PBEsol gives SnGeSi4N8 [Pm] an average electron effective mass of 0.44 mₑ.
r2SCAN+SOC predicts that the (100) surface of Ti2Ga5 [P4/mbm] (9.0 Å film) has a WF of 3.92 eV.
PBEsol gives Ba3Mg2As4 [C2/m, #12] a mean atomic volume of 28.7 Å³ per atom.
HSE06 predicts that the KLuO2 (11-20) surface [P6_3/mmc, #194] (5.0 Å thick film) has a computed electronic band gap of 2.62 eV.
r2SCAN+SOC predicts that a neutral H interstitial in Ba2Ca4Bi3F2 [I4/mmm] (33-atom cell, from the pure elements) (remark: doubtful: it includes the strain energy of another functional's geometry) has a ΔE_f of -1.12 eV.
HSE06 gives a (111) thin film of EuPd3 (~7 Å thick) a computed electronic band gap of 0.00 eV.
HSE06 gives the K2CuVS4 (100) surface [Fddd, #70] (4.0 Å thick film) a computed electronic band gap of 1.23 eV.
WC predicts that LaTi2Rh2 [I4/mmm] has a computed electronic band gap of 0.00 eV.
PET-MAD-S 1.6 (machine-learned potential) gives Zr5Zn4Ga [P4/mmm, #123] a formation enthalpy of -0.38 eV atom⁻¹.
LDA predicts that a neutral As interstitial in Ga4Al3As7 [P1] (42-atom cell, from the pure elements) (remark: doubtful: it includes the strain energy of another functional's geometry) has a ΔE_f of 3.01 eV.
PET-OMat-S+D3(BJ) (machine-learned potential) gives a two-dimensional crystal of SbSe2 [C2/m, #12] (2-layer) a cleaving energy of 0.52 J/m^2.
r²SCAN predicts that VNbO4 [Pmma, #51] has a cell length a of 6.201 Å, a b-axis lattice constant of 3.971 Å and a cell parameter along the c axis of 8.595 Å.
r2SCAN+D3(BJ) predicts that Xe_i^{0} in YPd6Sb4 [P-6m2, #187] (supercell size: 33 atoms, reference: pure elements) (remark: doubtful: it includes the strain energy of another functional's geometry) has a ΔE_f of 5.35 eV.
r²SCAN predicts that RbScCr2O8 [C2/m] has a cell length a of 9.058 Å, a b-axis lattice constant of 5.607 Å and a cell parameter along the c axis of 8.097 Å.
PBEsol gives LaYNi2Ge4 [Amm2] a mean atomic volume of 18.0 Å³ per atom.
HSE06 predicts that Cu2AlS3 [Cm] has a density of states N(E) averaged over approximately E_F ± 0.4 eV of 0.395 states/eV per atom.
AM05 gives the TiMnRhCo (110) surface [F-43m, #216] (8.4 Å thick film) (remark: doubtful) a WF of 4.21 eV.
r²SCAN predicts that Sn_Ga in Y3Pd4Ga4 [C2/m, #12] (1 out of 12) has a cell length a of 8.215 Å, a b-axis lattice constant of 14.28 Å, a cell parameter along the c axis of 4.175 Å, a doped-site bond distance d_avg, averaged over the 10 nearest neighbours of 2.940 Å and a volumetric strain based on volume per atom of 1.313 %.
HSE06 predicts that the half-Heusler LiMgN (110) surface (7.0 Å thick film) has an E_surf of 1.46 J/m^2.
PBEsol predicts that the CsTl2NbTe4 (001) surface [I-42m, #121] (4.5 Å thick film) has an E_surf of 0.11 J/m^2.
Measurements on CdTe (F-43m) find a band gap of 1.56 eV (zincblende, 300 K). DD-r2SCANH predicts that CdTe has a computed largest gap near E_F of 1.651 eV and a computed highest occupied to lowest unoccupied eigenvalue gap of 1.651 eV.
LDA gives Li substituting for Mg in MgZnGaAl2 [I4mm] (1 in 5) a density of states N(E) averaged over approximately E_F ± 0.4 eV of 0.236 states/eV per atom.
HSE12 gives the Mg2HgS3 (010) surface [Fdd2, #43] (12.1 Å thick film) a computed electronic band gap of 3.41 eV.
PBEsol predicts that a vanadium atom occupying a Cu lattice site in hexagonal delafossite YCuO2 (1 out of 8) has a net spin magnetisation per cell of 2 Bohr magnetons and a highest spin moment of any atom of 1.391 Bohr magnetons.
r²SCAN predicts that the YIrGa (001) surface [Pnma, #62] (7.7 Å thick film) has a WF of 2.92 eV.
evGW0@PBEsol predicts that Li2SiF6 [P321, #150] has a computed electronic band gap of 13.61 eV.
MACE-MPA-0 (machine-learned potential) gives TaRu2RhAl2 [P4mm, #99] a mean atomic volume of 14.5 Å³ per atom.
HSE06 predicts that the HNiOCl (11-20) surface [P6_3mc, #186] (6.6 Å thick film) has a magnetic moment of 0.50 μ_B/atom.
r²SCAN gives the ScPdGa (11-20) surface [P-6m2, #187] (8.7 Å thick film) a density of states N(E) averaged over approximately E_F ± 0.2 eV of 0.646 states/eV per atom.
HSE06 predicts that Rb_Cs in Cs2NaErF6 [I4/mmm, #139] (1 out of 6) (remark: not the ground state; doubtful: the cell isn't fully relaxed) has a substitutional energy of -0.40 eV.
AM05 predicts that MoW2Pt6Cu3 [Cmmm] (remark: doubtful: it includes the strain energy of another functional's geometry) has a formation enthalpy of -0.28 eV atom⁻¹.
WC gives P_O (next to 2 Ca and 4 Sr) in Sr3CaO4 [Cmmm, #65] (1 out of 16) (remark: doubtful: it includes the strain energy of another functional's geometry) a substitutional energy of 6.57 eV.